Calculated properties

Compound & System & Functional & Remark & Activation energy E_a, referenced to the adsorbed state [eV] & Transition-state energy relative to the separated reactants [eV] & Reverse reaction barrier with the products still adsorbed [eV] \\
\hline
Si(111) with one H on each top Si atom & etch step (*Si)SiH2F + HF(g) → *SiH + SiH2F2(g) (HF breaking the last Si-Si back bond), 1.15 nm² slab cell & RPBE//r2SCAN+rVV10 & r2SCAN+rVV10 missed its lab check on barriers & 1.50 & 1.42 & 2.70 \\